We ran rSCAN on Zr₂BiNaO₆ (P4/mmm) (remark: doubtful) and found that its hole effective mass (harmonic mean over directions) is 1.661 m0. When Bi₅SbSe₂Te₇ (P3m1) is calculated with HSE06@PBE, the theoretical energy band gap is 0.3 eV. We ran r2SCAN+rVV10 on B2AsSb (P3m1) (-2.4% biaxial strain in the (0001) plane) and found that its energy relative to the unstrained structure is 19.79 meV per atom and its ⟨σ∥⟩ (tension positive) is -8.694 GPa. When titanium aluminide (P-6m2) (P = 12 GPa) is calculated with r2SCAN, the lowest zone-center optical phonon frequency (negative if imaginary) is 202.8 cm^-1. When cinnabar mercury telluride ((0001) biaxial strain, ε = -2%) is calculated with r2SCAN, the hole effective mass (harmonic mean over directions) is 0.716 m0, the energy relative to the unstrained structure is 2.067 meV per atom and the ⟨σ∥⟩ (tension positive) is -0.540 GPa. In the lab, unstrained HgTe (F-43m) shows a hole mass of 0.5 m_e. When a sheet of Sb6SSe4Te4 is calculated with LAK (remark: doubtful: it includes the strain energy of another functional's geometry), the formation energy per atom is -0.1 eV per atom. When LiNbO3-type InFeO3 (R3c) (+2% biaxial strain in the (11-20) plane, other dimensions held) is calculated with r2SCAN (remark: not the ground state), the largest local magnetic moment (spin contribution) is 4.130 μ_B, the energy relative to the unstrained structure is 9.446 meV per atom and the ⟨σ∥⟩ (tension positive) is 6.705 GPa. We ran PBE0@PBE on Mg3SSe2 (P3m1) (-1.5% uniaxial strain along [11-20], other dimensions held) and found that its theoretical minimum direct band gap is 4.210 eV.